Simulation summary

Q: What does r2SCAN give for CuAl2-type Mo2B (under biaxial strain of -1.5% in the (100) plane)?
A: The strain energy per atom is 9.442 meV per atom and the mean in-plane normal stress in the tension-positive convention is -8.423 GPa.

Task: estimate the r2SCAN result for monoclinic NbPd2CoSi4 [Pm].
Answer: Nb-site bond length averaged over the 14 nearest neighbours 2.884 Å

Q: What does HSE06 give for monoclinic Mg3HgSSe3 [Pm]?
A: The cell volume per atom is 26.1 Å³ per atom.

Task: estimate the MACE-MPA-0 (machine-learned potential) result for rhombohedral Hf5Ga2Ge3 [R-3m].
Answer: G_VRH 31.24 GPa, VRH Young's modulus 84.24 GPa, C11 106.1 GPa, C12 72.58 GPa, C13 93.97 GPa and C33 133.8 GPa

Q: What does r2SCAN+SOC give for tetragonal Hf2CrRh [P4/mmm]?
A: The total magnetic moment per atom is 0.24 μB per atom.

Q: What does LDA give for Ag6Cu3AlIn2 [C2/m]?
A: The calculated bandgap energy is 0.00 eV.

Task: estimate the vdW-DF-cx result for tetragonal Mn2Mo3Pt2Ni3 [P4/mmm].
Answer: calculated bandgap energy 0.00 eV

Task: estimate the r2SCAN result for Cd3S2Se [P63mc] (at 2 GPa).
Answer: cell volume per atom 25.7 Å³ per atom

Task: estimate the r2SCAN+D3(BJ) result for trigonal Hf3S5Te [P3m1] (biaxially strained by +3.6% in the (0001) plane, cell otherwise fixed).
Answer: avg. NN distance rNN 2.603 Å, shortest S–X distance (X in the first shell) 2.538 Å and longest S–neighbour distance in the first coordination sphere 2.579 Å

Q: What does HSE06 give for tetragonal Rb2Al2PbSn [P4mm] (remark: doubtful)?
A: The density of electronic states g(E) within roughly 0.2 eV on either side of the Fermi level is 0.129 states/eV per atom.

Q: What does PBEsol give for BaLuP2O8 [P-3m1] (-2% biaxial strain in the (0001) plane)?
A: The cell volume per atom is 15.2 Å³ per atom.

Task: estimate the LDA result for tetragonal KMg4PAs2 [P4/mmm] (at 4 GPa).
Answer: electron effective mass 0.35 m₀

Task: estimate the r2SCAN result for cubic ReNiSn [P-43m].
Answer: ΔEf 0.48 eV atom⁻¹

Task: estimate the TM result for orthorhombic Sr4Sn3Si [Pmm2].
Answer: density of electronic states g(E) within roughly 0.2 eV on either side of the Fermi level 0.450 states/eV per atom

Q: What does HSE06 give for orthorhombic LuPdAl [Pnma] (uniaxially strained by -1.5% along [001])?
A: The density of electronic states g(E) within roughly 0.4 eV on either side of the Fermi level is 0.345 states/eV per atom, the strain energy per atom is 1.010 meV per atom and the uniaxial stress (tension positive) is -1.251 GPa.

Q: What does rVV10 give for triclinic C22H8S6 [P-1]?
A: The hole effective mass (harmonic mean over directions) is 4.500 m₀.